At the r2SCAN+rVV10 level, N2O on an a-SiO2 surface with an OH density of 4.1 nm⁻² (non-dissociative adsorption, θ = 0.69 nm⁻²) (remark: this method missed its lab check; one small patch, and a learned potential made the glass; the surface is metastable, as it has a lower form) shows an adsorption energy E_ads (negative = exothermic) of -0.39 eV.